Calculated properties

compound  symmetry  theory  calculated least direct gap [eV]  density [g/cm³]  energy above competing phases [meV/atom]  measured
AgTlSe  Pnma  HSE06+D3  1.00  9.33  -21  density 8.93 g/cm³ (TiNiSi type, X-ray diffraction)